Simulation summary

* intermetallic Ti3Ni4 in #139: PBEsol heat of formation -0.4 eV atom⁻¹
* ordered Ba0.5Ca0.5Mg2Sb2 in #65: HSE06 computed Eg (direct) 0.836 eV